DFT results

GaIn2PAs2 (P3m1), neutral Ga(In) (site 1 of 4), 48-site supercell | r²SCAN0 | calculated largest spacing between adjacent energy levels near the Fermi level 1.349 eV | calculated E_LUMO − E_HOMO 1.349 eV
potassium copper sulfide KCuS (P63/mmc), neutral Cu(S), 24-atom cell, μ_i = μ_i(pure element) | SevenNet-l3i5+D3(BJ) (machine-learned potential) | defect formation enthalpy ΔH_f 3.84 eV
potassium sodium chromium hydride K2NaCrH6 (Fm-3m) | DFT (PBEsol) | max. atomic spin moment m_s 2.690 Bohr magnetons
PdLa4PSeS (P2/m) | PET-OMAD-S (machine-learned potential) | average volume per atom 26.5 Å3/atom